Calculated properties

Zr2Al2O7 in the amorphous state, reaction Al-O + HF → Al-F + H-O of one molecule with one Al-O bond, one typical bond, r(Al–O) = 1.85 Å, CN(attacked Al) = 6 O, CN(leaving O) = 2 Al + 1 Zr, θ at O = 111°, 114° relative to the bond by r2SCAN+rVV10 (remark: a learned potential made the glass; the molecule falls apart with no barrier; the attacked bond doesn't fully break) => calculated cell bandgap at the Γ point after the reaction 4.02 eV
non-crystalline In–Ga–Zn oxide with [In]:[Ga]:[Zn] = 1:2:1, Ga atom (neighbours O at 1.86, 1.97 and 1.99 Å; nearest metal Zn at 3.16 Å; 1.67 Å from the defect) with the most spin in its sphere at an O vacancy (charge +1; the missing O was bonded to 3 Ga; nearest metals Ga at 1.7 Å, Ga at 2.7 Å, Ga at 3.2 Å, Zn at 3.3 Å and Zn at 3.4 Å) by DFT-r2SCAN (remark: not checked against measurements; a learned potential made the glass; this method's Ga and In couplings were 30 to 70% too small in two measured radicals; the isotropic part lacks core polarization; this form is never the stable one in HSE06) => a_iso for ⁶⁹Ga 3813 MHz, principal value of A(⁶⁹Ga) with the smallest magnitude 3743 MHz, ⁶⁹Ga hyperfine principal value (intermediate in magnitude) 3745 MHz, principal ⁶⁹Ga hyperfine coupling constant of largest magnitude 3951 MHz
F-for-O substitution in amorphous In-Ga oxide with 3 In to every 1 Ga, average of 3 substituted O sites with 1 In and 2 Ga neighbors by DFT-HSE06 (remark: a learned potential made the glass; not checked against measurements; the sites that gave a value needn't be typical) => ΔE_rxn of O vacancy filling (½F2 reference, charge 0 → +1, E_F = E_C, negative when favored) -4.44 eV
an extra Ca atom in amorphous Ta2O5, charge +2, mean over cells by HSE06 on r2SCAN geometries (remark: not checked against measurements; a learned potential made the glass) => migration barrier over 10 Å from the lowest-energy site 2.57 eV
[Ga(H2PO2)(H2O)5]²⁺(aq), octahedral, singlet, ligand bound by 1 O; ligand, in any protonation state: hypophosphite by ωB97M-V/SMD//B3LYP-D4 with no outer waters => Ga–O(ligand) WBI 0.53, minimum Ga–water Wiberg bond order 0.38, maximum Ga–OH₂ Wiberg bond index 0.42
beta-Si3N4, Bi_Si defect, spin magnetic moments of 1 and 0 μB in charge states 0 and -1, respectively, metastable in charge state 0 by HSE06 + one-dimensional multiphonon theory (remark: it has rearranged away from the named sites; one charge is never the lowest (negative U); from an extrapolated curve; other routes probably dominate; near or past the s-wave limit, so it only shows fast capture; such values missed their lab check badly, and real capture can be far faster) => hole capture cross section by direct multiphonon emission at room temperature for the defect in charge state -1 3.1e-15 cm², hole capture cross section by direct multiphonon emission at 150 K for the defect in charge state -1 5.2e-15 cm², hole capture cross section by direct multiphonon emission at 450 K for the defect in charge state -1 2.9e-15 cm², direct multiphonon rate coefficient for hole capture at room temperature into the defect with initial charge q = -1 3.6e-08 cm³/s, local Arrhenius activation energy of the cross-section for capturing a hole at charge -1, near 300 K -0.01 eV
RuAl (Pm-3m, no. 221), freestanding NW (wire axis ∥ [100], D = 1.17 nm), 24 atoms/cell, cell formula Al12Ru12 by DFT-r2SCAN (remark: magnetic here, unlike the bulk, perhaps spuriously; functionals differ widely on its moments) => density of states at the Fermi level 0.743 states/(eV atom)
α-quartz SiO2, P_Si–Hf_Si complex, charge +1, C1 symmetry, atom: the defect's P, with 4 O as neighbours by DFT-r2SCAN => on-site force constant along the stiffest axis (all other atoms fixed) 71.5 eV/Å², on-site force constant along the intermediate principal axis (all other atoms fixed) 64.5 eV/Å², on-site force constant along the softest direction (all other atoms fixed) 63.0 eV/Å²
wurtzite AlN with 16.7% Zn and 16.7% Zr on the cation sublattice, (0001) epitaxial film, +3% biaxial strain, alloy modeled by one Al32Zn8Zr8N48 SQS by DFT-PBEsol (remark: the same calculation in r2SCAN+rVV10 missed its lab check) => high-frequency dielectric constant perpendicular to the c axis 5.81, ε_∞,∥ 6.09
(100) face of MgO with no preadsorbed species, etch step COF2(g) → COF (on 1 Mg and 1 O) + F (on 2 Mg) (COF2 breaking its C-F bond), periodic slab with a lateral area of 1.41 nm² by r2SCAN+rVV10 (remark: not checked against measurements; a lower path may exist; the path starts from an adduct; the product is barely a minimum; the saddle covers only a later part of the step; the saddle covers only part of the step; the saddle may be that of another motion) => E_a,rev 0.01 eV
clean (110) facet of W, reaction HfCl4 → HfCl3* + Cl* at a full inhibitor layer of butanoic acid (bound by nPrCOOH → C4H7O* + O* + ½ H2; 4.0 per nm²), less one molecule per cell,, 1.48 nm² surface unit cell, gas-phase pressure of 10 Pa by transition-state theory on r2SCAN+rVV10 (remark: not checked against measurements; from a constrained structure, not a true saddle; the inhibitors move aside, over an unknown barrier; the product can fall back, so it assumes a further step that takes 1 s; with estimated vibrations) => log10(net TOF / s⁻¹) at 150 °C, without competing reactions 4.0, log10(net TOF / s⁻¹) at 250 °C, without competing reactions 3.5, log10(net TOF / s⁻¹) at 350 °C, without competing reactions 3.1
gaseous AlCl3(thf)⁺, doublet, cation of: trichloro(tetrahydrofuran)aluminium by ωB97X-D3(BJ) => largest Cl–Al–O bond angle 111 degrees
gaseous Ta(NtBu)F3⁺, doublet, cation of: (tert-butylimido)trifluorotantalum by ωB97X-D3(BJ) => interatomic distance d(Ta-N) 1.849 Å, distance between the central Ta atom and a coordinating F atom 1.836 Å, F-Ta-F bond angle (min.) 107 degrees, largest ∠F–Ta–F 114 degrees, smallest angle between Ta–F and Ta–N bonds at the same Ta atom 107 degrees, largest F–Ta–N bond angle 108 degrees
the reaction Me-amd* + CH3OH* → HMe-amd* + CH3O* on Ru(10-15), HMe-amd: N,N'-dimethylacetamidine, Me-amd: N,N'-dimethylacetamidinate by harmonic transition-state theory on r2SCAN+rVV10//rev-vdW-DF2 (remark: the same calculation in rev-vdW-DF2 missed its lab check on barriers; no saddle, as the path falls straight to the products) => log₁₀(k_1/s⁻¹), forward step, per site with θ = 1 for each adsorbed reactant, T = 200 °C 8.0, log₁₀(k_1/s⁻¹), forward step, per site with θ = 1 for each adsorbed reactant, T = 300 °C 8.6, log₁₀(k_1/s⁻¹), forward step, per site with θ = 1 for each adsorbed reactant, T = 400 °C 9.1, log10 of the reverse rate constant in s⁻¹ at 300 °C, per site at unit coverages 7.0
V_O–F complex near the Si(001)/Si4O5N2 interface, 0.3 Å into the a-Si4O5N2 from interface 1 by DFT-r2SCAN (remark: one site in one model; shallow levels aren't counted; its depth differs with its charge) => stable charge state at the Si VBM 1 e, equilibrium charge state at E_F = E_C in Si -1 e
In-Zn-O in the amorphous phase (In:Zn at. ratio 1:5), O atom (bonded to 1 In and 3 Zn; 3.20 Å from the defect) at interstitial H (charge -1; as H on metal; nearest metals Zn at 1.6 Å, Zn at 1.7 Å, Zn at 2.4 Å, Zn at 2.6 Å and Zn at 3.1 Å) by HSE06 on r2SCAN geometries (remark: such values missed their lab check; a learned potential made the glass; usually not the lowest form at this charge) => ¹⁷O quadrupolar coupling constant C_Q -2.47 MHz
isolated neutral Ca–Ni atom pair, lowest-energy state found, zero impact parameter, as a function of c.m. collision energy by scalar-relativistic MP2 (remark: not checked against measurements; far from CCSD(T), as second order isn't enough) => distance of closest approach at 1 eV 1.480 Å, distance of closest approach at 3 eV 1.421 Å, distance of closest approach at 10 eV 1.298 Å, distance of closest approach at 30 eV 1.131 Å
pristine anatase TiO2(101), ordered monolayer of the thiol C11H22S (R-SH → RS* + H*, R = undec-10-enyl, H* on a surface anion) by optB88-vdW on rev-vdW-DF2 geometries (remark: this kind of calculation missed its lab check; at one density or more, protons moved, so the layer isn't quite the equation's product) => packing density with the lowest energy per molecule among 2.58, 3.45 and 5.17 2.58 molecules/nm²
H loss from adsorbed cyclopentadienyl to give cyclo[CCHCHCHCH]* and H* on Rh(211) by rev-vdW-DF2 => stretched C-H bond length in the TS geometry (bond breaking) 1.58 Å, imaginary frequency of the transition state (magnitude, rigid slab) 799 1/cm, net QTAIM charge on the adsorbate in the transition state -0.29 e, ZPE correction to E_a,fwd -0.19 eV
Nb (Im-3m, no. 229), Mg solute–vacancy exchange jump into a neighboring Nb site, d = 2.86 Å, Δ(x, y, z) = (0.5, 0.5, 0.5) in fractional coordinates by RPBE + a wind-force scattering model (remark: the same calculation in r2SCAN missed its lab check; its sign is often wrong in transition metals) => electron-wind coefficient K = Z*_wind ρ for current along the jump (negative for a push along the electron flow) 53 uOhm cm
Ga(CH3)3* on clean InP(110), molecular adsorption, coverage 0.68 nm⁻² by ωB97M-V//r2SCAN+rVV10 (remark: the same calculation in r2SCAN+rVV10 missed its lab check; at best metastable, as a reacted form is lower in r2SCAN+rVV10) => E_ad (negative values indicate attraction to the surface) -1.19 eV
bare wurtzite ZnO(10-10), ordered monolayer of the thiol C4H10S (R-SH → RS* + H*, R = butyl, H* on a surface anion), 4.47 molecules per nm², 3 per cell by optB88-vdW on rev-vdW-DF2 geometries (remark: this kind of calculation missed its lab check; such changes were mostly too negative) => ΔΦ (vacuum level shift, no band bending) -0.71 eV
In-Zn-O in the amorphous phase (In:Zn at. ratio 1:1), O atom (neighbours Zn at 1.95 Å (which has 4 O), Zn at 2.04 Å (4 O), In at 2.21 Å (5 O), In at 2.23 Å (6 O)), melt-quench model no. 3, without defects, 1 eV smearing, energy calibration from the experimental ZnO peak position by LAK with a full core hole on r2SCAN geometries (remark: such values missed their lab check; a learned potential made the glass) => X-ray absorption onset E_onset at the O K edge (0.25 Mb criterion) 531.81 eV, O K-edge XAS intensity-weighted average energy (IWAE, 528–548 eV) 538.35 eV, E_peak (O K-edge XAS, peak 1 of 4) 533.6 eV, O K-edge photoabsorption peak location (no. 2 of 4) 536.1 eV, photon energy at the 3rd of 4 O K-edge absorption maxima 537.5 eV, position of the 4th of 4 absorption peaks at the O K edge 546.5 eV
TiCl3 on Al-terminated Al3Ti(110) by detailed balance with unit sticking on rev-vdW-DF2 (remark: this method missed its lab check on binding energies) => log10 k_des (s⁻¹) at 200 °C -9.6, log10 k_des (s⁻¹) at 300 °C -4.9, log10 k_des (s⁻¹) at 400 °C -1.6
first transition state in the aqueous cleavage of the Si-Cl bond of Si(OSiH3)3-Cl (a cluster model of SiO2 with leftover Cl) by water (helped by HF), 3 further explicit waters, etchant at 1 mol/L, associative path; at this point: Si-O forms by ωB97M-V/SMD//B3LYP-D4 => WBI(Si–Cl_leaving) 0.71, intrinsic atomic orbital partial charge on the central silicon atom 1.76 e, intrinsic atomic orbital (IAO) charge of the departing chlorine -0.44 e, Wiberg bond order of the Si–O bond being formed 0.19
Si(111), with one H on each top Si atom, etch step (*Si)3SiH + I(g) → (*Si)3Si• + HI(g) (I• taking H), 1.15 nm² cell by HSE06-D3(BJ)//r2SCAN+rVV10 (remark: not checked against measurements; the product is barely a minimum; without the halogen atom's spin-orbit coupling) => ΔE (separated reactants → adsorbed products) -0.26 eV
Ti(NMe2)4 adsorbed on a free monolayer of WSe2, molecular adsorption, coverage 0.66 nm⁻² by ωB97M-V//r2SCAN+rVV10 (remark: not checked against measurements) => E_ad (negative values indicate attraction to the surface) -0.82 eV
cation-codoped polar orthorhombic ZrO2 containing Y (9.38% of cation sites) and V (9.38% of cation sites), fully relaxed, single Zr26Y3V3O64 SQS by r2SCAN+rVV10 (remark: not checked against measurements; the polar phase is strongly distorted; uncertain, as one strain is very soft) => Hill-averaged bulk modulus 119 GPa, Hill-averaged shear modulus 39 GPa
gas-phase dissociative ionization e⁻ + AlMeBr → AlBr + CH3⁺ + 2 e⁻ by PBE0-D3(BJ)//ωB97X-D3(BJ) (remark: not checked against measurements) => thermochemical threshold at 0 K 11.57 eV
rearranged form of bare monoclinic HfO2(001), recoil ejection of Hf from the surface, Hf atom 0.92 Å below the topmost atom, with 5 Hf-O bonds to the surface, 15.09 eV recoil along the outward surface normal, 1.06 nm² cell, 0 K, single trajectory by r2SCAN molecular dynamics (remark: may be off, as the trajectory didn't conserve energy well) => ΔE_pot(t = 136.87 fs) 10.80 eV, ΔE_pot(t = 174.1 fs) 11.41 eV, ΔE_pot(t = 217.67 fs) 11.63 eV
monoclinic ZrO2(-111), hydroxylated (4.5 bridging OH per nm²), reaction O-H* + HfCl4 → O-HfCl3* + HCl at a full inhibitor layer of butylphosphonic acid (bound by BuPO3H2 + OH* → PC4H10O3* + H2O; 4.5 per nm²), less one molecule per cell,, lateral cell area: 1.33 nm² by r2SCAN+rVV10 (remark: not checked against measurements; other bonds change too; the reference layer relaxed to a lower form; the separated products may be too high) => reaction energy from the separated reactants to the separated products -0.10 eV
rutile GeO2 (P42/mnm, no. 136), V_Ge defect, charge -3, spin 1/2, about C1 symmetry, nucleus: O with 2 Ge at 1.77 to 1.78 Å, 2.79 Å from the atom with the most spin by r2SCAN on HSE06 geometries (remark: in a test radical the isotropic part was over 25% off the all-electron value) => a_iso(¹⁷O) -11.5 MHz, A_dip(¹⁷O) (A∥ = A_iso + 2A_dip) -6.69 MHz